K2NbO4Tl in I-42m / GW (G0W0@PBEsol) / calculated Eg: 5.11 eV
HNbSSe in R3m / AM05 / calculated Eg: 1.48 eV
Li2S2SiTe2Zn in C2 / HSE12s / calculated Eg: 2.70 eV
PbMg2SeTe2 in P3m1 / r²SCAN / calculated Eg: 1.46 eV